First-principles data

| crystal | space group | case | theory | remark | result |
|---|---|---|---|---|---|
| CoMnS3 | P21/m | (010) face, 9.8 Å slab | WC | doubtful | DOS within ~0.2 eV of EF 0.587 states/eV per atom; spin polarisation near the Fermi level -7.29 %; highest spin moment of any atom 2.251 μ_B |
| WAl3 | C2/m | Zr substituting for W (11-fold site), 6.25% Zr | GGA-PBEsol | - | DOS within ~0.4 eV of EF 0.257 states/eV per atom |
| Pt2S3Se | Cm | sheet, 1 layer | WC | doubtful | IP 6.3 eV |
| Y2O2BrI | P4mm | sheet, 1 layer | HSE12 | doubtful | electron affinity χ 2.2 eV |
| TiPd2Sb | P4/mmm | As substituting for Sb, on 1 of 8 sublattice sites | SevenNet-0 (machine-learned potential) | - | substitution energy E_sub 0.0 eV |
| gadolinium nickelate | Pnma | (100) face, 5.5 Å slab | r²SCAN | - | IP 5.9 eV |
| In3AlAs2Sb2 | Pmm2 | Si substituting for As (next to 4 In), on 1 of 8 sublattice sites | r²SCAN+SOC | doubtful: it includes the strain energy of another functional's geometry | substitution energy E_sub 1.5 eV |
| Au3Al3Se5S | Cm | - | HISS | doubtful | hole effective mass (harmonic mean over directions) 0.491 m_0 |
| GeSiC2 | Ama2 | (100) surface, 5.3 Å film | HSE | - | theoretical smallest valence-to-conduction band gap at the same k-point 0.708 eV |
| cadmium indium oxide | I41/amd | Ta substituting for In, on 1 of 8 sublattice sites | AM05 | doubtful: it includes the strain energy of another functional's geometry | substitution energy E_sub -2.4 eV |
| BaSr4Ca4 | I4/mmm | K substituting for Sr, on 1 of 12 sublattice sites | PET-MAD-S 1.6 (machine-learned potential) | - | substitution energy E_sub 0.5 eV |
| Sc2MnRh3 | Cmmm | - | GGA-PBEsol | without LO-TO splitting | highest phonon wavenumber at q = 0 (without LO–TO splitting) 268 cm^-1 |